DFT results

compound; space group; theory; result; experiment
LaCrSiN; P4/nmm; r²SCAN; "theoretical density 5.74 g/cm3; cohesion energy 5.14 eV/atom; density of states at the Fermi level 0.31 per eV per atom"; -
imiterite (Ag2HgS2); P21/c; r2SCAN+D4; "theoretical density 7.83 g/cm3; formation energy with respect to competing phases 0 meV atom⁻¹"; density 7.846 g/cm³ (imiterite, calculated from cell, X-ray)
TiNiF6; R-3; r2SCAN+U+rVV10; "theoretical density 3.83 g/cm3; formation energy with respect to competing phases -47 meV atom⁻¹"; -
TlBr; F-43m; r2SCAN+rVV10; "theoretical density 4.76 g/cm3; formation energy with respect to competing phases 221 meV atom⁻¹; cohesion energy 2.65 eV/atom"; "TlBr (Pm-3m): cohesive energy 2.4 eV per atom; TlBr (cubic, Pm-3m): density 7.557 g/cm³ (290.3 K)"